DFT results

r2SCAN run on monoclinic Mn3FeB2C2 in Pm, no. 6 finished: DOS within ~0.4 eV of E_F = 0.361 states/eV per atom, spin polarisation near the Fermi level = 11.20 %, Hill shear modulus = 121.7 GPa, E_VRH = 296.3 GPa, maximum spin magnetic moment on a single atom = 3.069 μB, VRH Poisson's ratio = 0.218